DFT results

We ran r2SCAN+rVV10 on monoclinic NpBiLi2Te4 [P2/m] and found that its splitting between the top valence band and the next same-spin band is 0.10 eV.

We ran r2SCAN on tetragonal Al5AuRh4 [P4/mmm] and found that its R(450 nm) is 43 %, its R(550 nm) is 50 %, its R(633 nm) is 59 % and its R(650 nm) is 59 %.

We ran r2SCAN on tetragonal SnRh4Ca2Sb3 [P-4m2] and found that its CIELAB lightness L* is 76, its CIELAB a* is 2, its b* (CIELAB color) is 12 and its C* (CIELAB color) is 12.

We ran HSE06 on cubic WO2 [Fm-3m] and found that its calculated Eg (direct) is 3.82 eV.